Simulation summary

r2SCAN+rVV10 with HSE06 band edges gives a BaZrO3(110)/PbS(110) heterostructure, coincidence cell 2 a valence-band edge of BaZrO3 above that of PbS of -2.21 eV and a conduction-band edge of BaZrO3 above that of PbS of 2.03 eV. r2SCAN+rVV10 with HSE06 band edges gives F-43m ZnSe(100) on P-3m1 SrMg2Bi2(0001) a valence-band edge of ZnSe above that of SrMg2Bi2 of -1.78 eV and a conduction-band edge of ZnSe above that of SrMg2Bi2 of 0.00182 eV. r2SCAN+rVV10 with HSE06 band edges gives W(110) on NaTaO3(120) (orthorhombic perovskite structure) an n-SBH of 0.132 eV. HSE06 with r2SCAN's spin-orbit shift predicts that a vertical PtSTe/PtTeS heterostructure of monolayers (remark: unreliable, as it has next to no gap) has a calculated bandgap of PtTeS of 1.23 eV and a calculated bandgap of PtSTe of 1.23 eV. r2SCAN+rVV10 gives a vertical In2Se3-tet/WSe2 heterostructure of monolayers an interlayer binding energy of 14.5 meV Å⁻², an interface spacing of 3.52 Å and an interface dipole (ID) of 0.0176 eV. r2SCAN with hybrid band edges gives a-Si0.6Al0.4O1.1N0.47 on top of 4H-SiC (remark: a learned potential made the glass; this method failed a lab check: barrier for electrons) a conduction-band edge of Si0.6Al0.4O1.1N0.47 above that of 4H-SiC of 1.72 eV. r2SCAN+rVV10 gives Fm-3m SrS(100) on P42/mnm GeO2(100), fit 3 a work of separation W_sep of 0.357 J/m2, a shortest distance across the interface of 3.03 Å and a dipole-induced potential shift at the interface of -0.877 eV. diffusion Monte Carlo on cohesion (with LDA's fixed nodes) gives MgAl2O4 spinel (Fd-3m) a diffusion Monte Carlo cohesive energy of 6.13 eV per atom. Experimentally, it has a cohesive energy of 6.101 eV per atom. r2SCAN+rVV10 gives Fe4N(111) on top of K2Se(111) a shortest distance across the interface of 2.60 Å and a dipole-induced potential shift at the interface of 3.62 eV. r2SCAN+rVV10 predicts that MoSi2(001) on top of ScF3(110) has a shortest distance across the interface of 1.63 Å and a dipole-induced potential shift at the interface of -1.28 eV. r2SCAN+rVV10 gives Na(110) on top of MgTe(10-10) (remark: this method failed a lab check: work of separation) a work of separation W_sep of 0.446 J/m2. r2SCAN+rVV10 with HSE06 band edges predicts that Pcca BiGaO3(010) on Pmc21 InGaN2(010) [wurtzite (10-10)] has a valence-band edge of BiGaO3 above that of InGaN2 of -0.627 eV and a conduction-band edge of BiGaO3 above that of InGaN2 of 0.719 eV. r2SCAN+rVV10 with HSE06 band edges predicts that a NaI(110)/Cu3PSe4(010) heterostructure, coincidence cell 2 has a valence-band edge of NaI above that of Cu3PSe4 of -1.59 eV and a conduction-band edge of NaI above that of Cu3PSe4 of 1.81 eV. r2SCAN+rVV10 with HSE06 band edges predicts that a PbF2(111)/Ge(111) heterostructure has a valence-band edge of PbF2 above that of Ge of -2.84 eV and a conduction-band edge of PbF2 above that of Ge of 1.92 eV. r2SCAN+rVV10 gives bcc W(110) on top of Ba2SnO4(001) a shortest distance across the interface of 1.83 Å and a dipole-induced potential shift at the interface of 3.93 eV. r2SCAN+rVV10 predicts that tetragonal ZrO2(001) on top of Sc2O3(100) has a work of separation W_sep of 1.89 J/m2, a shortest distance across the interface of 2.12 Å and a dipole-induced potential shift at the interface of 0.487 eV.